| Crystal | Symmetry | System | Method | Remark | Result | expt. |
|---|---|---|---|---|---|---|
| Ag2InAlO4 | P-1, triclinic | P-1 order | PBE | doubtful | hole mass (harmonic mean over directions) 0.871 m_e | - |
| Cd3BeS2Se2 | Cmm2, orthorhombic | - | PBEsol+D3(BJ) | doubtful | hole mass (harmonic mean over directions) 0.912 m_e | - |
| ScGa2AlO6 | R3, rhombohedral | +3.6% shear strain between [11-20] and [1-100] | revPBE | - | hole mass (harmonic mean over directions) 1.957 m_e | - |
| NaBiS2 | R-3m | -0.8% biaxial strain in the (0001) plane | PW91 | doubtful | hole mass (harmonic mean over directions) 1.241 m_e | - |
| InLiMoO4 | Cm, monoclinic | - | PBEsol | - | hole mass (harmonic mean over directions) 1.108 m_e | - |
| Bi4O4Cl3Br | Amm2, orthorhombic | -1.5% biaxial strain in the (001) plane | vdW-DF2 | doubtful | hole mass (harmonic mean over directions) 1.129 m_e | - |
| ZnSe | - | +3.6% biaxial strain in the (001) plane | PBEsol | - | hole mass (harmonic mean over directions) 0.197 m_e; energy relative to the unstrained cell 12.81 meV/atom; mean in-plane stress, positive in tension 2.522 GPa | unstrained ZnSe (zincblende, F-43m): hole mass = 0.6 m_e |
| SnSSe | C2/m, monoclinic | - | PBE | - | hole mass (harmonic mean over directions) 0.749 m_e | - |